MgGeSbAs (space group C2), C2-ordered, unlike-pair fraction 67% / OFR2 (remark: doubtful: it includes the strain energy of another functional's geometry) / energy relative to the I212121 order: -0.014 meV/atom
CdGePSb (space group Cc), P1 order with 67% unlike pairs / r2SCAN meta-GGA / energy relative to the I212121 order: -28.24 meV/atom
KAlSeTe (space group P21) / LAK (remark: doubtful: it includes the strain energy of another functional's geometry) / energy relative to the I212121 order: -13.41 meV/atom
CuAlSTe (space group P1) / vdW-DF-cx (remark: doubtful: it includes the strain energy of another functional's geometry) / energy relative to the I212121 order: 41.44 meV/atom
MgSiAsP (space group P1), P1-ordered, unlike-pair fraction 58% / ωB97X (remark: doubtful: it includes the strain energy of another functional's geometry) / energy relative to the I212121 order: -0.513 meV/atom
CdSnAsP (space group P1) / SG4 (remark: doubtful: it includes the strain energy of another functional's geometry) / energy relative to the I212121 order: 2.769 meV/atom
TiSSe (space group Cc) / LAK (remark: doubtful: it includes the strain energy of another functional's geometry) / energy relative to the I212121 order: 0.413 meV/atom
CuAlSSe (space group Pc), P1-ordered, unlike-pair fraction 50% / HSE06 hybrid DFT / energy relative to the I212121 order: -1.582 meV/atom